Calculated properties

- Ag₄FeIr₃S₈O₃₂ (space group No. 12), (001) facet: DFT (r2SCAN) surface energy 0.41 J/m2